Simulation summary

We ran r²SCAN+SOC on a substitutional As impurity at the Si site (AsSi) (site 3 of 3) in 5H-AlCaSi (1 in 20) (remark: doubtful: it includes the strain energy of another functional's geometry) and found that its energy of substitution is -0.61 eV.
When the (100) surface plane of tetragonal InBa2O3Cl in P4/nmm, no. 129 (8.4 Å film) is calculated with HISS, the calculated min. direct gap is 3.848 eV.